Simulation summary

According to DFT (r2SCAN), a neutral missing P atom (site 1 of 2) in Ga3NPAs (space group P3m1, trigonal) (periodic cell with 48 atoms) has a mean radial displacement of the defect's first coordination shell (positive outward) of -0.170 angstrom and a maximum atomic displacement in the host lattice of 0.225 angstrom.
According to DFT-LDA, a neutral H interstitial in BaPbOsO6 (space group P312) (27-atom cell, from the pure elements) (remark: doubtful: it includes the strain energy of another functional's geometry) has an E_form of -1.34 eV.
According to DFT (PBEsol), S substituting for Se (site 1 of 2) in La6SnP2Se3 (space group P-1) (1 in 9) has an average DOS within approximately ±0.4 eV of the Fermi level of 0.395 states/eV per atom.
At the hybrid DFT (HSE06) level, the (100) surface of TiTa2Si2 (space group P4/mbm) (6.6 Å film) (remark: doubtful: it includes the strain energy of another functional's geometry) shows a surface energy per unit area of 3.15 J m⁻².
According to DFT (r2SCAN), a Si substitutional on N (site 4 of 5) in Al4ScN5 (space group Cm, monoclinic) (1 of 15 replaced) has a total spin moment per cell of 1 μB and a largest atomic spin magnetic moment of 0.273 μB.
At the DFT (r2SCAN) level, Tc2P3 (space group C2/m) shows a heat of formation of -0.60 eV per atom.
At the SevenNet-0 (machine-learned potential) level, PbHgCu2Se4 (space group Amm2, orthorhombic) shows a volume per atom of 26.5 Å³ per atom.
According to hybrid DFT (HSE06), the Pt2Nb (110) surface (space group Immm, orthorhombic) (thickness t = 4.6 Å) has a workfunction of 4.70 eV.
At the hybrid DFT (HSE06) level, a freestanding sheet of MoWSTe3 (space group P21/m, monoclinic) (1L) (remark: doubtful) shows an ionization potential (IP) of 5.49 eV.
At the DFT (r2SCAN) level, a Pb substitutional on Co in double perovskite CoFeLa2O6 (space group R-3, rhombohedral) (1 of 4 replaced) shows a total spin moment per cell of 19 μB and a largest atomic spin magnetic moment of 3.817 μB.
At the hybrid DFT (HSE06) level, a Zn substitutional on Cu in CuPd4 (space group I4/mmm, tetragonal) (1 of 5 replaced) shows a ΔE_sub of -1.43 eV.
According to r2SCAN+rVV10, a Re substitutional on Cu in chalcopyrite copper gallium diselenide (space group I-42d, tetragonal) (1 of 8 replaced) has a calculated widest gap in the density of states around EF of 0.264 eV and a calculated energy gap between occupied and unoccupied states of 0.000 eV. In the lab, undoped CuGaSe2 (chalcopyrite, I-42d) shows a band gap of 1.73 eV (low temperature).